First-principles data

PET-OMat-S (machine-learned potential) predicts that orthorhombic La3Rh2ZnGa2 [#46] has a bulk modulus B of 57 GPa.
GGA-PBEsol gives monoclinic ordered K2Cd0.5Zn0.5Sn [#12] a bulk modulus B of 16 GPa.
PET-OMat-S (machine-learned potential) predicts that orthorhombic Co4CuRhAl2 [#65] has a bulk modulus B of 159 GPa.
PET-OMat-S (machine-learned potential) predicts that HfZr4Hg [P4/mmm] (on the lattice of HfZr4Zn) has a bulk modulus B of 109 GPa.
GGA-PBEsol gives Ta2Au [C2/m] a bulk modulus B of 204 GPa.
PET-OMat-S (machine-learned potential) gives orthorhombic MnFe6Pt [#25] a bulk modulus B of 111 GPa.
MACE-MPA-0 (machine-learned potential) predicts that monoclinic RhCoNi2Cu2 [#8] has a bulk modulus B of 175 GPa.
WC predicts that cubic LiCu3 [#221] (in the AuCu3 lattice) has a bulk modulus B of 56 GPa.
MACE-MPA-0 (machine-learned potential) gives KBa2BiO5 [Immm] a bulk modulus B of 65 GPa.
GGA-PBEsol gives orthorhombic ordered Mg0.25Cd0.25Zn0.25Hg0.25S [#25] a bulk modulus B of 64 GPa.
MEAM (force field) gives tetragonal Co8Pt [#139] a bulk modulus B of 202 GPa.
GGA-PBEsol predicts that cubic Cr3Ru [#223] (in the Cr3Co lattice) has a bulk modulus B of 421 GPa.
GGA-PBEsol gives CdWN2 [P63/mmc] a bulk modulus B of 208 GPa.
MACE-MPA-0 (machine-learned potential) gives tetragonal Ag4CoAl5 [#123] a bulk modulus B of 93 GPa.
SevenNet-0 (machine-learned potential) gives trigonal ordered Ba0.5Sr0.5SO4 [#164] a bulk modulus B of 47 GPa.
r²SCAN predicts that trigonal CoCu3Sn4 [#164] has a bulk modulus B of 100 GPa.
r²SCAN predicts that rhombohedral Rh4PdSi2 [#166] has a bulk modulus B of 196 GPa.
HSE gives tetragonal LiNiGa6 [#123] a bulk modulus B of 68 GPa.
PET-OMat-S (machine-learned potential) gives orthorhombic Zr2FeAu [#26] a bulk modulus B of 122 GPa.
MACE-MPA-0 (machine-learned potential) predicts that tetragonal Hf2ZrNbO8 [#111] has a bulk modulus B of 224 GPa.
PET-OMat-S (machine-learned potential) predicts that tetragonal Gd4Fe3ReSi4 [#121] has a bulk modulus B of 63 GPa.
HSE12s gives orthorhombic Pt5Cu3 [#65] a bulk modulus B of 208 GPa.
PET-OMat-S (machine-learned potential) gives rhombohedral V3Cr3RhGa [#146] a bulk modulus B of 194 GPa.
PET-OMat-S (machine-learned potential) gives tetragonal Fe2Rh5Pt [#139] a bulk modulus B of 96 GPa.